Sr-Mg-Al compound SrMg5Al2 (space group Immm, orthorhombic); r2SCAN; theoretical density 2.17 g/cm3; energy above the convex hull of competing phases 34 meV atom⁻¹; density of states at the Fermi level 0.37 per eV per atom